First-principles data

According to r2SCAN + T-matrix, a Mn atom occupying a C lattice site in 3C-silicon carbide (space group #216) (charge +2, 3 unpaired electrons, Mn relaxed off the site, like an interstitial beside a vacancy) (remark: not checked against measurements; the defect's scattering is probably a little low; a charged defect's resonance can depend on the cell's size; leaves out scattering by the defect's spin or reorientation) has a lowest resonant phonon-scattering frequency (sharp or broad, from the scattering phase shifts) of 4.0 THz. According to PBEsol (partly with r2SCAN force constants) + T-matrix, interstitial P in AlN (aluminum nitride) (charge -1) (remark: not checked against measurements; the defect's scattering is probably a little low; a charged defect's resonance can depend on the cell's size) has a lowest resonant phonon-scattering frequency (sharp or broad, from the scattering phase shifts) of 2.6 THz.